Compound, Space group, Case, Theory, Result
Ag3TeI, Pmn21, -, r2SCAN+rVV10, heat of formation -0.11 eV per atom
Al₅C₃N, P6₃mc, -, r2SCAN, calculated minimum direct energy gap 1.93 eV
MoAl3B8, Fmmm, -, LDA, reflectance at a wavelength of 58.4 nm from time-dependent density functional theory 37.1 %; reflectance at a wavelength of 30.4 nm from time-dependent density functional theory 0.76 %; absorption length at 58.4 nm (TDDFT) 9.7 nm; absorption length at 30.4 nm (TDDFT) 34.2 nm
cubic cesium tin tribromide, Pm-3m, start: r²SCAN, GW (G0W0 from r2SCAN), calculated band gap 1.16 eV
NaZnPS₄, I-4, -, r2SCAN+rVV10, ρ_calc 2.51 g/cc; E_hull (compound itself excluded from the hull) 32 meV per atom; cohesive energy 3.41 eV per atom
RbBiO₂, Ima2, -, HSE06, calculated minimum direct energy gap 2.68 eV
Lu₂TaReN₆, Pc, pair: Re Ta, a learned potential, "ML-potential energy change for the most favourable interchange of two atoms (ML-relaxed cells, not DFT-relaxed) -0.31 eV; machine-learned potential energy difference, lowest competing ordering minus the given structure, in cells relaxed by that potential and not by DFT (smallest cells, or any size if clearly below that structure) -21 meV per atom"
CuZn₂GaS₄, Pmn2₁, temperature: 300, r2SCAN, "lattice contribution to the thermal conductivity at 300 K, maximized over direction (Boltzmann equation, r2SCAN functional) 15.92 W/(m K); smallest principal value of the lattice thermal conductivity tensor at 300 K from the Boltzmann transport equation with r²SCAN 15.53 W/(m K); ratio of κL in the most conductive direction to that in the least conductive at 300 K (Boltzmann transport, r²SCAN) 1.03; average lattice thermal conductivity κL at 300 K without isotope scattering (Boltzmann transport equation, r2SCAN) 15.90 W/(m K); mean relative phonon linewidth at 300 K (BTE, r2SCAN) 2.4 %; off-diagonal share of the lattice thermal conductivity at 300 K from r2SCAN Boltzmann transport 1 %"